First-principles data

Hf₃PtRu₂ (P4/mmm)
functional: PET-OMat-S (machine-learned potential)
bulk modulus: 185 GPa

Ag₂HfIr (P4/mmm)
functional: PET-OMAD-S (machine-learned potential)
bulk modulus: 175 GPa

AuLaOS (Cmme)
functional: DFT-PBEsol
bulk modulus: 86 GPa

ordered Ba₀.₂Sr₀.₈O (C2/m)
functional: PET-OMAD-S (machine-learned potential)
bulk modulus: 82 GPa

TaPt (P4/mmm)
functional: PET-OMAD-S (machine-learned potential)
bulk modulus: 236 GPa

Fe₃Hf₂Ru₃Si₃Ti (Imm2)
functional: SevenNet-0 (machine-learned potential)
bulk modulus: 202 GPa

ordered MoS₁.₇₅Se₀.₂₅ (Cm)
functional: PET-MAD-S 1.6+D3(BJ) (machine-learned potential)
bulk modulus: 52 GPa

MnP₂RhSr (I-4m2)
functional: PET-OMat-S (machine-learned potential)
bulk modulus: 75 GPa

A15 GeMo₃ (Pm-3n)
functional: DFT-r2SCAN
bulk modulus: 253 GPa

GaPtTa (P6₃/mmc)
functional: PET-OMat-S (machine-learned potential)
bulk modulus: 193 GPa

Al₉NiTi₂ (P-1)
functional: PET-OMat-S (machine-learned potential)
bulk modulus: 96 GPa

AsBa₄ClSe₂ (P2/m)
functional: DFT-PBEsol
bulk modulus: 36 GPa

TiWPtAl3 (Amm2)
functional: SevenNet-0 (machine-learned potential)
bulk modulus: 154 GPa

CsKPdSi₂ (P-6m2)
functional: rev-vdW-DF2
bulk modulus: 20 GPa

MoNbTa (Imma)
functional: DFT-PBEsol
bulk modulus: 220 GPa
experiment: MoNbTa (bcc, Im-3m): bulk modulus 174 GPa (polycrystal, as laser-clad deposit, some gas porosity)

LiCu2AsS4 (I-42m)
functional: DFT-PBEsol
bulk modulus: 64 GPa

ordered CaSe₀.₈Te₀.₂ (I4/m)
functional: DFT-HSE06
bulk modulus: 48 GPa

Ba₂MgS₃ (Immm)
functional: DFT-PBEsol
bulk modulus: 49 GPa

Ga₂InLaPd (I-4m2)
functional: SevenNet-l3i5 (machine-learned potential)
bulk modulus: 81 GPa

Ir3Au (R-3m)
functional: DFT-r2SCAN
bulk modulus: 294 GPa

As₄In₂MgSn (I-42m)
functional: PBE0+SOC
bulk modulus: 57 GPa

Zr2NiIn (P4/mmm)
functional: DFT-PBEsol
bulk modulus: 120 GPa

AgAl₃Co₂ (P4/mmm)
functional: PET-OMAD-S (machine-learned potential)
bulk modulus: 141 GPa

MgSrZn₅ (I-4m2)
functional: DFT-PBEsol
bulk modulus: 57 GPa

SSiTe (R-3m)
functional: HSE06+D3(BJ)
bulk modulus: 45 GPa

BaH₆OsSr (F-43m)
functional: DFT-PBEsol
bulk modulus: 50 GPa

BaCa3ZnAg (Imm2)
functional: DFT-PBEsol
bulk modulus: 24 GPa

BPt₂ (Pnnm)
functional: PET-OMat-S (machine-learned potential)
bulk modulus: 226 GPa

CaHg₂Sn₂Sr (P3m1)
functional: DFT-r2SCAN
bulk modulus: 45 GPa

Br₆KNaPbSn (R3)
functional: PET-OMat-S (machine-learned potential)
bulk modulus: 17 GPa

CdCl₃FRb₂ (Immm)
functional: DFT-PBEsol
bulk modulus: 26 GPa

Ag₂F₆RbRh (R-3)
functional: SevenNet-l3i5 (machine-learned potential)
bulk modulus: 36 GPa